Formula & Symmetry & Case & Functional & Remark & low-temperature effective formation energy at exact stoichiometry [eV] \\
\hline
ZrSi2 & Cmcm & Si on Zr's site & RPBE + dilute-defect thermodynamics & not checked against measurements & 1.62 \\
Pd$_{2}$Al$_{3}$ & P$\bar{3}$m1 & Al$_\text{i}$ defect & RPBE + dilute-defect thermodynamics & not checked against measurements & 0.65 \\
Al$_{5}$W & P6$_{3}$22 & W$_\text{Al}$ defect, Al site, Wyckoff position 2d & PBEsol + dilute-defect thermodynamics & not checked against measurements & 1.65 \\
RuAl (ruthenium aluminide) & Pm$\bar{3}$m & Al$_\text{i}$ defect, with one Ru atom displaced off-site & r²SCAN + dilute-defect thermodynamics & not checked against measurements; may not be converged with the cell's size; may depend on the cell's size & 5.36 \\
CuAl$_{2}$ (copper dialuminide) & I4/mcm & V$_\text{Al}$ defect & r²SCAN + dilute-defect thermodynamics & not checked against measurements & 1.24 \\
RhSi (rhodium silicide) & Pnma & V$_\text{Si}$ defect & RPBE + dilute-defect thermodynamics & not checked against measurements & 1.95 \\
CuAl & C2/m & V$_\text{Al}$ defect, Al site, Wyckoff position 4i, nearest neighbor Cu at 2.43 Å, β = 125° & r²SCAN + dilute-defect thermodynamics & not checked against measurements & 1.44 \\
Ni5Al3 & Cmmm & Ni vacancy, the 2a Ni site, with the a axis shorter than b & r²SCAN + dilute-defect thermodynamics & not checked against measurements & 1.44 \\
HfSi$_{2}$ (hafnium disilicide) & Cmcm & V$_\text{Si}$ defect, 4c Si position, closest atom Si at 2.58 Å & PBEsol + dilute-defect thermodynamics & not checked against measurements & 1.42 \\
Pd$_{2}$Si (palladium silicide) & P$\bar{6}$2m & Pd$_\text{Si}$ defect, Si 2c site & PBEsol + dilute-defect thermodynamics & not checked against measurements; the crystal distorts easily, so it may depend on the cell; a host atom left its site as it relaxed; may depend on the cell's size & 1.69 \\
W$_{5}$Si$_{3}$ (pentatungsten trisilicide) & I4/mcm & W$_\text{Si}$ defect, Si on Wyckoff site 8h & r²SCAN + dilute-defect thermodynamics & not checked against measurements & 0.51 \\
HfAl & Cmcm & Hf$_\text{i}$ defect, with one Al atom displaced off-site & PBEsol + dilute-defect thermodynamics & not checked against measurements; may depend on the cell's size & 3.86 \\
CaSi$_{2}$ (calcium disilicide) & R$\bar{3}$m & Si$_\text{i}$ defect & r²SCAN + dilute-defect thermodynamics & not checked against measurements & 2.43 \\
Cu2Al3 & P-3m1 & Cu on Al's site, the 1a Al site & r²SCAN + dilute-defect thermodynamics & not checked against measurements & 0.30 \\
Zr$_{4}$Al$_{3}$ & P6/mmm & V$_\text{Al}$ defect & r²SCAN + dilute-defect thermodynamics & not checked against measurements & 2.06 \\
RuSi (ruthenium monosilicide) & Pm$\bar{3}$m & Ru$_\text{i}$ defect & RPBE + dilute-defect thermodynamics & not checked against measurements; a host atom left its site as it relaxed; may not be converged with the cell's size & 7.85 \\
LuSi (lutetium monosilicide) & Cmcm & V$_\text{Lu}$ defect & PBEsol + dilute-defect thermodynamics & not checked against measurements & 2.26 \\
Al$_{6}$Re & Cmcm & Al$_\text{i}$ defect & PBEsol + dilute-defect thermodynamics & not checked against measurements; a host atom left its site as it relaxed & 1.30 \\
TiSi & Pnma & interstitial Ti, having pushed one Si off its site & r²SCAN + dilute-defect thermodynamics & not checked against measurements; it's magnetic in only some functionals & 6.00 \\
MoSi$_{2}$ (molybdenum disilicide) & I4/mmm & Mo$_\text{i}$ defect & r²SCAN + dilute-defect thermodynamics & not checked against measurements; a host atom left its site as it relaxed; may not be converged with the cell's size & 8.99 \\
AuAl & P21/m & interstitial Au, cell with β = 92° & PBEsol + dilute-defect thermodynamics & not checked against measurements & 1.73 \\
Re2Al & I4/mmm & interstitial Al & RPBE + dilute-defect thermodynamics & not checked against measurements; a host atom left its site as it relaxed & 7.05 \\
Ti5Si3 & P63/mcm & interstitial Ti, having pushed one Si off its site & r²SCAN + dilute-defect thermodynamics & not checked against measurements & 2.78 \\
Al$_{3}$Y & P6$_{3}$/mmc & Al$_\text{i}$ defect & PBEsol + dilute-defect thermodynamics & not checked against measurements & 3.24 \\
Al$_{2}$Sc & Fd$\bar{3}$m & Sc$_\text{i}$ defect, with one Al atom displaced off-site & RPBE + dilute-defect thermodynamics & not checked against measurements & 4.26 \\
Al$_{3}$Ni & Pnma & V$_\text{Al}$ defect, Al site at Wyckoff position 8d & r²SCAN + dilute-defect thermodynamics & not checked against measurements & 1.62 \\
Cu3Al & Pmmn & Al on Cu's site, the 2b Cu site, with the a axis shorter than b & r²SCAN + dilute-defect thermodynamics & not checked against measurements & 0.40 \\
Ni$_{3}$Si (trinickel silicide) & Pm$\bar{3}$m & Si$_\text{i}$ defect, with one Ni atom displaced off-site & RPBE + dilute-defect thermodynamics & not checked against measurements; may not be converged with the cell's size & 3.87 \\
Os2Al3 & I4/mmm & Al on Os's site & RPBE + dilute-defect thermodynamics & not checked against measurements & 1.29 \\
CoSi$_{2}$ (cobalt disilicide) & Fm$\bar{3}$m & Co$_\text{Si}$ defect & PBEsol + dilute-defect thermodynamics & not checked against measurements & 2.61 \\
Al$_{8}$Mo$_{3}$ & C2/m & Al$_\text{Mo}$ defect, Mo (2a) site, unit cell with β = 101° & PBEsol + dilute-defect thermodynamics & not checked against measurements & 2.76 \\
AuAl$_{2}$ (purple plague) & Fm$\bar{3}$m & Au$_\text{Al}$ defect & r²SCAN + dilute-defect thermodynamics & not checked against measurements & 1.39 \\